First-principles data

| formula | space group | case | method | remark | result |
|---|---|---|---|---|---|
| Ag2Ga2S3Te | #5 | As atom occupying a S lattice site (site 1 of 2), substitution level 1/12 | LDA | doubtful | net μ_spin per cell 0.211 μB; largest local spin magnetic moment μ_spin 0.071 μB |
| LiH3O2 | C2/m | P substituting for O (3-fold site), 1 in 16 | rVV10 | - | net μ_spin per cell 1 μB; largest local spin magnetic moment μ_spin 0.113 μB |
| GaMg2N4Sb | #31 | Au atom occupying a Mg lattice site, substitution level 1/8 | optB88-vdW | - | net μ_spin per cell 0.999 μB; largest local spin magnetic moment μ_spin 0.292 μB |
| Sr3CaO4 | Cmmm | P substituting for O (next to 2 Ca and 4 Sr), 1 in 16 | r2SCAN+rVV10 | - | net μ_spin per cell 1 μB; largest local spin magnetic moment μ_spin 0.574 μB |
| Rb2NiF4 | I4/mmm | neutral Ni vacancy, 28-atom cell | DD-RSH-CAM | - | net μ_spin per cell 0.000 μB; largest local spin magnetic moment μ_spin 1.854 μB |
| ZnV2O4 | R3m | neutral O vacancy (site 2 of 4), 28-atom cell | GAM | - | net μ_spin per cell 16 μB; largest local spin magnetic moment μ_spin 2.045 μB |
| Ga2AlAs2Sb | Pm | neutral As vacancy (site 2 of 4), 24-atom cell | SCAN | doubtful: the moment doesn't fit the electron count, so bands are partly filled on this k-mesh | net μ_spin per cell 0.629 μB; largest local spin magnetic moment μ_spin 0.048 μB |
| In2PSb | #6 | neutral P vacancy (site 1 of 3), simulation box of 24 atoms | PBEsol | doubtful | net μ_spin per cell 0.251 μB; largest local spin magnetic moment μ_spin 0.019 μB |
| Fe7GaN2 | #225 | neutral Fe vacancy (12-fold site), simulation box of 40 atoms | HSE06 | doubtful | net μ_spin per cell 75.11 μB |
| RbCa2Cl5 | Immm | neutral Cu interstitial, 32-atom cell | AM05 | - | net μ_spin per cell 1 μB; largest local spin magnetic moment μ_spin 0.251 μB |
| YIrZn4 | F-43m | neutral Ir vacancy, 24-atom cell | B3PW91 | doubtful | net μ_spin per cell 0.249 μB; largest local spin magnetic moment μ_spin 0.018 μB |
| GeI2La2 | #166 | As atom occupying a Ge lattice site, substitution level 1/7 | rVV10 | doubtful | net μ_spin per cell 0.450 μB; largest local spin magnetic moment μ_spin 0.013 μB |